Calculated properties

V₂NbHfTa₂C₄ (Pc, monoclinic), 2/2 superlattice by AM05 (remark: doubtful: it includes the strain energy of another functional's geometry) => formation energy per atom -0.59 eV atom⁻¹
FeBr₂, 2D slab by rev-vdW-DF2 => formation energy per atom -0.58 eV atom⁻¹
Be8Cu2MgCd (P-4m2), 2 + 2 superlattice by DFT (PBE) => DOS within ~0.4 eV of E_F 0.192 states/eV per atom
AlInGa2Sb4 (P222), 1 + 1 superlattice by r2SCAN meta-GGA => formation energy per atom 0.06 eV atom⁻¹
ordered GaTe₀.₅Se₀.₅, 2D slab, bilayer, parallel stacking, Se over Te by PBE+D3(BJ) => unit-cell parameter a 3.929 Å, nearest-neighbor distance averaged over all atoms 2.518 Å, thickness between the outermost atoms 13.76 Å, vertical separation of the two layer centers 8.836 Å
TaNbC2 (P-3m1) by DFT (PBEsol) => V/N 10.9 Å³/atom
MoS2, sheet by MS2 (remark: doubtful: it includes the strain energy of another functional's geometry) => formation energy per atom -0.89 eV atom⁻¹
InGa₂N₃ (P3m1, trigonal) by GW (G0W0@PBEsol) => calculated band gap 1.08 eV
Ni₂CoFeB₄ (Pmm2, orthorhombic), 1/1 superlattice by SevenNet-l3i5 (machine-learned potential) => Hill-averaged shear modulus G_H 84.25 GPa, VRH Young's modulus 228.6 GPa
HgGeSe₂, 2D slab by rev-vdW-DF2 => unit-cell parameter a 4.151 Å, nearest-neighbor distance averaged over all atoms 2.622 Å, thickness between the outermost atoms 4.816 Å
ordered Hf₀.₅Zr₀.₅PdSn (P4̄m2, tetragonal), 1/1 superlattice by DFT (PBEsol) (remark: doubtful) => calculated band gap 0.45 eV
ordered Sc₀.₅In₀.₅N (P3m1, trigonal), 1/1 superlattice by DFT (PBEsol) => V/N 14.7 Å³/atom